DFT results

crystal & system & theory & remark & result \\
\hline
polar orthorhombic (Pca21) ZrO2 with Ba on 3.12% of the cation sites and compensating vacancies on 1.56% of the O sites & stress-free, one quasi-random Zr31BaO63 cell, single domain, axis 1 the long one and 3 along the polarization as counted from fluorite & DFT (PBEsol) & not checked against measurements & e33 -1.53 C/m²; e31 -1.53 C/m²; e32 -1.95 C/m²; e15 -0.26 C/m²; e24 0.69 C/m² \\
wurtzite Al0.83Sc0.17N with Gd on 16.7% of the cation sites & stress-free, one quasi-random Al32Sc8Gd8N48 cell, single domain & DFT-LDA & not checked against measurements & e33 2.30 C/m²; e31 -0.74 C/m²; e15 -0.38 C/m²; effective e31 of a clamped film -2.10 C/m² \\
wurtzite GaN co-doped with Zn (16.7% of cation sites) and Hf (16.7% of cation sites) & (0001) growth plane, 0% biaxial strain, one quasi-random Ga₃₂Zn₈Hf₈N₄₈ simulation cell, free of domain walls & DFT-LDA & not checked against measurements & e33 1.73 C/m²; e31 -0.54 C/m²; e15 -0.29 C/m²; effective e31 of a clamped film -1.31 C/m² \\
polar orthorhombic (Pca21) HfO₂ with Nd on 18.8% of the cation sites and compensating vacancies on 4.69% of the O sites & fully relaxed, one Hf₂₆Nd₆O₆₁ special quasirandom structure (SQS), single-domain, x_1 along the long axis and x_3 along P, with P referenced to fluorite & HSE06 hybrid DFT & not checked against measurements; the polar phase is strongly distorted & e33 -0.73 C/m²; e31 -1.10 C/m²; e32 -0.64 C/m²; e15 0.06 C/m²; e24 0.33 C/m² \\
wurtzite AlN co-doped with Zn (8.33% of cation sites) and Ti (8.33% of cation sites) & (0001) growth plane, +1% biaxial strain, one quasi-random Al₄₀Zn₄Ti₄N₄₈ simulation cell, free of domain walls & DFT-LDA & not checked against measurements & e33 2.19 C/m²; e31 -0.61 C/m²; e15 -0.24 C/m²; effective e31 of a clamped film -1.53 C/m² \\
wurtzite AlN co-doped with Ca (8.33% of cation sites) and Ge (8.33% of cation sites) & zero stress, single Al₄₀Ca₄Ge₄N₄₈ SQS, monodomain state & DFT-LDA & not checked against measurements & e33 1.57 C/m²; e31 -0.60 C/m²; e15 -0.42 C/m²; effective e31 of a clamped film -1.16 C/m² \\
polar orthorhombic (Pca21) Hf₀.₅Zr₀.₅O₂ with Al on 18.8% of the cation sites and compensating vacancies on 4.69% of the O sites & fully relaxed, one Hf₁₃Zr₁₃Al₆O₆₁ special quasirandom structure (SQS), single-domain, x_1 along the long axis and x_3 along P, with P referenced to fluorite & DFT-LDA & not checked against measurements & e33 -1.53 C/m²; e31 -0.38 C/m²; e32 -0.81 C/m²; e15 0.08 C/m²; e24 0.48 C/m² \\
polar orthorhombic (Pca21) Hf0.75Zr0.25O2 with Sr on 6.25% of the cation sites and compensating vacancies on 3.12% of the O sites & stress-free, one quasi-random Hf23Zr7Sr2O62 cell, single domain, axis 1 the long one and 3 along the polarization as counted from fluorite & r2SCAN meta-GGA & not checked against measurements & e33 -1.28 C/m²; e31 -1.47 C/m²; e32 -1.70 C/m²; e15 -0.35 C/m²; e24 0.49 C/m² \\